Ge1 O6 Si2 (C2), gallium on the silicon site, sublattice concentration 1/8
functional: PBEsol
substitution energy: 5.80 eV

TiNbO4 (I-4m2)
functional: PBEsol
volume: 12.1 Å³ per atom

ordered Zr0.5Ti0.5Si2 (P2/c), (001)-oriented surface, 6.4 Å thick
functional: PET-MAD-S 1.6 (machine-learned potential)
surface energy: 1.96 J/m²

Si11 Sn1 (R3), neutral silicon vacancy (site 7 of 7), 24-atom cell, Si-rich growth conditions
functional: SevenNet-l3i5 (machine-learned potential)
formation energy: 2.87 eV